| Crystal | Symmetry | Case | experimental value | Theory | Remark | Result |
|---|---|---|---|---|---|---|
| BaSrZr2O6 | No. 123 | - | - | PBEsol | - | lowest q = 0 optical phonon frequency ν_opt (minus sign if imaginary) -116.0 cm-1; one-third of the trace of the high-frequency dielectric tensor 4.789; mean long-wavelength refractive index 2.188; linear birefringence (e-ray index minus o-ray index) 0.001 |
| rutile-type NiF2 | - | - | - | RPBE | not the ground state | lowest q = 0 optical phonon frequency ν_opt (minus sign if imaginary) 31.39 cm-1 |
| Bi2Te2S | - | sheet | - | PBE | - | lowest q = 0 optical phonon frequency ν_opt (minus sign if imaginary) 33.31 cm-1 |
| NaHF2 | No. 166 | [0001] axis strained uniaxially by -3.6% | - | MACE-MPA-0 (machine-learned potential) | - | lowest q = 0 optical phonon frequency ν_opt (minus sign if imaginary) 153.4 cm-1 |
| rhombohedral Bi2Se3 | R-3m | at 6 GPa | - | optB88-vdW | - | lowest q = 0 optical phonon frequency ν_opt (minus sign if imaginary) 51.62 cm-1 |
| ZrTiO4 | No. 65 | +4.5% shear deformation between [100] and [010] | - | PBEsol | doubtful | lowest q = 0 optical phonon frequency ν_opt (minus sign if imaginary) -166.9 cm-1 |
| ZrNF | No. 216 | uniaxial [001] strain of +1%, laterally clamped | - | PBEsol | - | lowest q = 0 optical phonon frequency ν_opt (minus sign if imaginary) 247.9 cm-1; one-third of the trace of the high-frequency dielectric tensor 6.851 |
| Ge3Si | No. 156 | ε_biax = -1.2% in the (0001) plane | - | Tersoff (force field) | - | lowest q = 0 optical phonon frequency ν_opt (minus sign if imaginary) 81.69 cm-1 |
| cubic perovskite SrTiO3 | - | 8 GPa | - | rigid-ion Morse (force field) | - | lowest q = 0 optical phonon frequency ν_opt (minus sign if imaginary) 186.4 cm-1 |
| Na3P | Fm-3m | - | - | r2SCAN | - | lowest q = 0 optical phonon frequency ν_opt (minus sign if imaginary) 116.8 cm-1 |
| BaPbH6 | No. 166 | - | - | SevenNet-0 (machine-learned potential) | - | lowest q = 0 optical phonon frequency ν_opt (minus sign if imaginary) -56.95 cm-1 |
| NbW2 | No. 139 | ε_biax = +0.8% in the (001) plane | - | PBE | - | lowest q = 0 optical phonon frequency ν_opt (minus sign if imaginary) 150.8 cm-1 |
| B3SbN2As2 | No. 156 | - | - | PET-OMAD-S (machine-learned potential) | - | lowest q = 0 optical phonon frequency ν_opt (minus sign if imaginary) 47.77 cm-1 |
| Ti3VB4 | No. 6 | - | - | PET-MAD-S 1.6 (machine-learned potential) | - | lowest q = 0 optical phonon frequency ν_opt (minus sign if imaginary) 243.4 cm-1 |
| Cd2ZnSeTe2 | No. 44 | - | - | PET-OMat-S (machine-learned potential) | - | lowest q = 0 optical phonon frequency ν_opt (minus sign if imaginary) 35.51 cm-1 |
| RbAuTe2 | No. 194 | - | - | PBEsol | - | lowest q = 0 optical phonon frequency ν_opt (minus sign if imaginary) -30.60 cm-1 |
| CaTiO3 | No. 99 | at the lattice parameters of PbTiO3 | unstrained CaTiO3 (Pnma): electronic permittivity 6 (from n squared), refractive index 2.35 (average index); unstrained CaTiO3 (perovskite, orthorhombic, Pnma): size of the birefringence 0.002 (single crystal, at 589 nm) | PBEsol | - | lowest q = 0 optical phonon frequency ν_opt (minus sign if imaginary) 132.5 cm-1; one-third of the trace of the high-frequency dielectric tensor 5.154; mean long-wavelength refractive index 2.270; linear birefringence (e-ray index minus o-ray index) -0.156 |
| Nb2Se8I | No. 97 | - | - | PET-MAD-S 1.6 (machine-learned potential) | - | lowest q = 0 optical phonon frequency ν_opt (minus sign if imaginary) 35.16 cm-1 |
| RuSi2 | Fm-3m | on the lattice of CoSi2 | - | optB88-vdW | - | lowest q = 0 optical phonon frequency ν_opt (minus sign if imaginary) 369.1 cm-1 |
| CSi2O6 | C2 | - | - | PBEsol | - | lowest q = 0 optical phonon frequency ν_opt (minus sign if imaginary) 128.0 cm-1; one-third of the trace of the high-frequency dielectric tensor 2.792; mean long-wavelength refractive index 1.671 |
| AgYOS | No. 25 | - | - | PBEsol | - | lowest q = 0 optical phonon frequency ν_opt (minus sign if imaginary) 80.06 cm-1 |
| TaZrN2 | P-6 | - | - | MACE-MPA-0 (machine-learned potential) | - | lowest q = 0 optical phonon frequency ν_opt (minus sign if imaginary) 89.48 cm-1 |
| PbAs2O6 | No. 162 | at the lattice parameters of HgAs2O6 | - | PBEsol | - | lowest q = 0 optical phonon frequency ν_opt (minus sign if imaginary) 104.4 cm-1 |
| chalcopyrite CdSiAs2 | - | +4.5% biaxial strain in (001), no Poisson relaxation | - | PBE+D3(BJ) | - | lowest q = 0 optical phonon frequency ν_opt (minus sign if imaginary) 47.02 cm-1 |